- Ga1 N2 Sc1 (space group P2/m), ε_biax = -2.4% in the (100) plane: PET-OMAD-S (machine-learned potential) elastic strain energy 17.45 meV atom⁻¹, mean in-plane stress σ∥ (positive = tensile) -11.66 GPa
- As3 Ga3 In1 N1 (space group Pm), under uniaxial strain of +2.4% in the [001] direction: r2SCAN elastic strain energy 4.650 meV atom⁻¹, uniaxial stress (tension positive) 3.002 GPa
- Br1 Cs1 F2 Sn1 (space group Cm), under uniaxial strain of +0.75% in the [010] direction: PBEsol elastic strain energy 0.102 meV atom⁻¹, uniaxial stress (tension positive) 0.141 GPa
- As1 F6 K1 (space group R-3), +3% uniaxial deformation along [0001], cell otherwise fixed: PET-OMat-S (machine-learned potential) elastic strain energy 1.200 meV atom⁻¹, uniaxial stress (tension positive) 0.765 GPa
- hexagonal perovskite BaNiO3, under uniaxial strain of -1% in the [0001] direction: r2SCAN+rVV10 elastic strain energy 1.126 meV atom⁻¹, uniaxial stress (tension positive) -2.782 GPa
- Se1 Zn1, +3% uniaxial deformation along [111], cell otherwise fixed: PBEsol+U elastic strain energy 5.941 meV atom⁻¹, uniaxial stress (tension positive) 3.320 GPa
- Al3 In1 P2 Sb2 (space group Cm), ε_biax = +1% in the (001) plane: r2SCAN elastic strain energy 1.877 meV atom⁻¹, mean in-plane stress σ∥ (positive = tensile) 1.152 GPa
- Br2 Cl4 Cs2 Hf1 (space group C2/m), ε_biax = +3% in the (100) plane, all other strains zero: PBEsol elastic strain energy 3.912 meV atom⁻¹, mean in-plane stress σ∥ (positive = tensile) 0.568 GPa
- Al2 In1 P2 Sb1 (space group Cm), under uniaxial strain of +1.2% in the [100] direction: PBEsol elastic strain energy 1.197 meV atom⁻¹, uniaxial stress (tension positive) 1.311 GPa
- BaSi2 (space group P6/mmm), -3% biaxial strain in the (11-20) plane: SevenNet-0 (machine-learned potential) elastic strain energy 6.428 meV atom⁻¹, mean in-plane stress σ∥ (positive = tensile) -1.461 GPa
- Al1 B3 P4 (space group Cm), ε_biax = +1.6% in the (010) plane, all other strains zero: GFN1-xTB (tight binding) elastic strain energy 6.986 meV atom⁻¹, mean in-plane stress σ∥ (positive = tensile) 4.729 GPa
- Ba1 I1 Lu1 O6 (space group P312), ε_biax = +2% in the (0001) plane: PBEsol elastic strain energy 8.452 meV atom⁻¹, mean in-plane stress σ∥ (positive = tensile) 4.119 GPa